Calculated properties

Formula	Case	Theory	Remark	Result
bare Mo(110) slab	reaction [C4H4N]* + MoO2Cl2 → Cl* + [C4H4N]MoO2Cl* at a full inhibitor layer of pyrrole (bound by pyrrole → C4H4N* + ½ H2; 4.6 per nm²), lateral cell area: 1.54 nm²	optB88-vdW//r²SCAN+rVV10	not checked against measurements	reaction energy from the separated reactants to the adsorbed products -0.39 eV
bare W(110) slab	reaction Mo(NtBu)2(NMe2)2 → Mo(NtBu)2(NMe2)* + NMe2* (Mo(NtBu)2(NMe2)2 = bis(tert-butylimido)bis(dimethylamido)molybdenum) at a full inhibitor layer of bis(dimethylamino)dimethylsilane (bound by SiMe2(NMe2)2 → SiC4H12N* + C2H6N*; 1.3 per nm²), lateral cell area: 1.48 nm²	rev-vdW-DF2//r²SCAN+rVV10	not checked against measurements; a product has no bond to the surface, and might desorb; the inhibitors move aside, over an unknown barrier	reaction energy from the separated reactants to the adsorbed products 0.48 eV
CHOH(a) → HCO(a) + H(a) on the Ru(10-11) facet	-	optB88-vdW//rev-vdW-DF2	not checked against measurements	reaction energy for separately adsorbed reactants and products -0.98 eV
CCHCHCHCC* → CHCHCHCC* + C* on the Mo/N-terminated β-Mo2N(001) surface	-	rev-vdW-DF2	not checked against measurements	reaction energy for separately adsorbed reactants and products -0.67 eV
α-cristobalite SiO2(101) with 4.9 single Si-OH groups per nm²	reaction O-Co(C5H5)* + H2O → O-Co(OH)* + CpH (co-reactant's ligand exchange; following O-H* + CoCp2 → O-Co(C5H5)* + CpH; the grafted Co is bonded to one O and one OH of the surface), 1.63 nm² slab cell	ωB97M-V//r²SCAN+rVV10	not checked against measurements; the reference surface isn't in its lowest form; the reference surface relaxed to a lower form	E_rxn (separated products vs. separated reactants) 0.92 eV; reaction energy at the most stable site found, from separated reactants to separated products 0.58 eV; reaction energy ΔE, separated reactants → adsorbed products (before desorption) 0.08 eV; product desorption energy 0.84 eV
CH3NCH2(a) → CH2NCH2(a) + H(a) on the Cu(111) facet	-	optB88-vdW//rev-vdW-DF2	not checked against measurements	reaction energy for separately adsorbed reactants and products 0.68 eV
hydroxylated monoclinic ZrO2(-111), with 4.5 bridging OH per nm²	reaction Mo(NMe2)4 → Mo(NMe2)3* + NMe2* (with further changes of bonds; Mo(NMe2)4 = tetrakis(dimethylamido)molybdenum), 1.33 nm² cell	r²SCAN+rVV10	not checked against measurements; other bonds change too	reaction energy from the separated reactants to the adsorbed products -3.18 eV
surface reaction cyclo[CCCH2CH2CCHCHCH2](ads) → cyclo[CCCH2CHCCHCHCH2](ads) + H(ads) on Rh(211)	-	RPBE//rev-vdW-DF2	not checked against measurements	reaction energy for separately adsorbed reactants and products -0.01 eV